Crystal, Space group, System, Theory, Result
Li2MgIn3, Pmma, "wavelength: 190, thickness: 10", r2SCAN meta-GGA, CIELAB chroma C*_ab 1; solar absorption efficiency of a flat surface 22 %; luminous transmittance in daylight (10 nm film) 16 %; bandwidth of hyperbolic dispersion 0.00 eV; reflectance contrast between polarisations at 190 nm 1 points
CaPd2Al3, P6/mmm, "wavelength: 633, thickness: 10", GGA-PBE, CIELAB chroma C*_ab 12; solar absorption efficiency of a flat surface 34 %; luminous transmittance in daylight (10 nm film) 41 %; bandwidth of hyperbolic dispersion 0.00 eV; reflectance contrast between polarisations at 633 nm 1 points
V2Pd, P4/nmm, "wavelength: 633, thickness: 10", GGA-PBEsol, CIELAB chroma C*_ab 3; solar absorption efficiency of a flat surface 34 %; luminous transmittance in daylight (10 nm film) 15 %; bandwidth of hyperbolic dispersion 0.00 eV; reflectance contrast between polarisations at 633 nm 5 points; average C_abs/V of a small sphere in water (λ = 400–700 nm) 9.6 μm² per μm³
AuGa8, I4/mmm, "wavelength: 633, thickness: 10", GGA-PBEsol, CIELAB chroma C*_ab 0.00; solar absorption efficiency of a flat surface 10 %; luminous transmittance in daylight (10 nm film) 9 %; bandwidth of hyperbolic dispersion 0.00 eV; reflectance contrast between polarisations at 633 nm 0 points; average C_abs/V of a small sphere in water (λ = 400–700 nm) 3.0 μm² per μm³
Ni2GaAl2, P-3m1, "wavelength: 633, thickness: 10", GGA-PBE, CIELAB chroma C*_ab 2; solar absorption efficiency of a flat surface 45 %; light transmittance τ_v for a 10-nm-thick layer 28 %; bandwidth of hyperbolic dispersion 0.00 eV
MgPt2Sn2, P-4m2, "wavelength: 633, thickness: 10", GGA-PBEsol, CIELAB chroma C*_ab 19; solar absorption efficiency of a flat surface 26 %; luminous transmittance in daylight (10 nm film) 41 %; bandwidth of hyperbolic dispersion 0.00 eV; reflectance contrast between polarisations at 633 nm 7 points
CaGaSn, P6_3/mmc, "wavelength: 300, thickness: 10", GGA-PBEsol, CIELAB chroma C*_ab 2; solar absorption efficiency of a flat surface 43 %; light transmittance τ_v for a 10-nm-thick layer 13 %; bandwidth of hyperbolic dispersion 0.00 eV
CaPdCd, P-62m, "wavelength: 633, thickness: 10", r2SCAN meta-GGA, CIELAB chroma C*_ab 15; solar absorption efficiency of a flat surface 31 %; luminous transmittance in daylight (10 nm film) 45 %; bandwidth of hyperbolic dispersion 0.00 eV; reflectance contrast between polarisations at 633 nm 13 points